Simulation summary

CsKPdF6 in F-43m by DFT (PBEsol) -> CBM effective mass 2.67 mₑ
CuAu-ordered InGaSb2, biaxial ε∥ = +0.5%, (001) plane by PBE+D3(BJ) -> lowest q = 0 optical phonon frequency ν_opt (minus sign if imaginary) 38.83 cm⁻¹